DFT results

| compound | system | method | remark | result |
|---|---|---|---|---|
| amorphous SiO2 with 4.1 OH per nm² | reaction O-H* + MoCl5 → O-MoCl4* + HCl at a full inhibitor layer of trimethoxy(propyl)silane (bound by Si(nPr)(OMe)3 + H* → SiC5H13O2* + CH4O; 2.8 per nm²), 1.45 nm² cell | optB88-vdW//r2SCAN+rVV10 | not checked against measurements; one patch of a glass that a learned potential made; the slab has a lower form | E(separated products) − E(separated reactants) 1.50 eV |
| low-density a-InGaZnO4 (ρ = 4.75 g/cm³) | O atom (bonded to 1 In and 2 Ga; 3.40 Å from the defect) at an O vacancy (charge +2; the missing O was bonded to 2 Ga and 1 Zn; nearest metals Ga at 2.5 Å, Ga at 2.9 Å, Zn at 3.0 Å, Ga at 3.6 Å and In at 3.8 Å) | DFT-r2SCAN | such values missed their lab check; a learned potential made the glass | ¹⁷O NMR quadrupolar coupling parameter C_Q 4.25 MHz; quadrupole asymmetry parameter η 0.64 |